Computed values

We ran DFT (r2SCAN) on Bi (Fm$\bar{3}$m) and found that its crystal density is 11.08 g/cm^3, its cohesion energy is 1.98 eV/atom and its density of states at the Fermi level is 0.697 per eV per atom. In experiments on Bi (A7, R-3m), the density is 9.8 g/cm³ (293 K). In experiments on Bi (R-3m), the cohesive energy is 210 kJ/mol, or 2.18 eV per atom (atomization enthalpy at 0 K). We ran DFT (r2SCAN) on Ag$_4$PbSeI$_4$ (P3m1) and found that its formation energy from the elements is -0.3 eV/atom. We ran DFT (r2SCAN) on TiGa$_2$ (Cmmm) and found that its crystal density is 6.72 g/cm^3, its energy above the convex hull of competing phases is -22 meV/atom, its cohesion energy is 3.93 eV/atom and its density of states at the Fermi level is 0.35 per eV per atom. When α-NaAlO$_2$ is calculated with DFT (r2SCAN), the volume per atom is 9 A^3/atom. We ran DFT (PBE) on D022 VAl$_3$ and found that its degree of current spin polarization (negative when minority-spin dominated) is 0.0 %. When SrIrN (P4/mmm) is calculated with DFT (r2SCAN), the degree of current spin polarization (negative when minority-spin dominated) is 0.0 %, the lowest plasma frequency ω$_p$ along any direction is 1.62 eV, the ħω_p,max (r2SCAN) is 10.03 eV, the resistivity–MFP product is 14.2 10⁻¹⁶ Ω m², the resistivity × electron MFP, best axis is 5.0 10⁻¹⁶ Ω m² and the ρ$_{0λ}$ along the worst transport axis is 164.0 10⁻¹⁶ Ω m². We ran r2SCAN+rVV10 on GeSb2I2 (R-3m) and found that its formation energy from the elements is -0.1 eV/atom. We ran DFT (r2SCAN) on Mg$_2$SnO$_4$ (Pbam) and found that its crystal density is 4.95 g/cm^3 and its cohesion energy is 5.05 eV/atom. Measurements on Mg2SnO4 (Fd-3m) find a density of 4.74 g/cm³. When Zn$_2$(Se$_2$O$_4$)(SeO$_3$) (Cm) (gap: G0W0) is calculated with the Bethe-Salpeter equation (on r2SCAN's bands, from G0W0's gap), the calculated lowest dipole-allowed excitonic transition energy (using the G_0W_0 gap) is 4.05 eV. We ran optB86b-vdW on YSBr (Pmmn) and found that its net magnetic moment μ is 0.0 μ_B/atom. We ran hybrid DFT (HSE06) on Ta$_2$Ni$_3$S$_8$ (Pbam) and found that its calculated min. direct gap is 1.25 eV. When Ga(H2PO2)3 (R-3) is calculated with DFT (r2SCAN), the maximum zone-center phonon frequency without the nonanalytic correction is 2506 cm⁻¹, the phonon frequency ω of the strongest Raman-active mode with 700 < ω < 1400 cm⁻¹ is 1095 cm⁻¹, the Raman scattering efficiency of the strongest peak in the 700–1400 cm⁻¹ range is 69.3 10⁻⁹ per cm and steradian, the Raman efficiency summed over all non-longitudinal modes between 700 and 1400 cm⁻¹ is 182.5 10⁻⁹ per cm and steradian and the fraction of the full spectrum's integrated Raman intensity due to the strongest line from 700 to 1400 cm⁻¹ is 10 %. We ran r2SCAN+rVV10 on Na2TeO3 (P21/c) and found that its crystal density is 4.37 g/cm^3 and its cohesion energy is 3.89 eV/atom. When VCrB4 (R3m) is calculated with DFT (r2SCAN), the formation energy from the elements is -0.5 eV/atom. When K$_2$PdPb (Fm$\bar{3}$m) is calculated with DFT (r2SCAN), the volume per atom is 32 A^3/atom. When Cu$_2$AsPS$_2$ (C222$_1$) is calculated with hybrid DFT (HSE06), the calculated min. direct gap is 1.39 eV.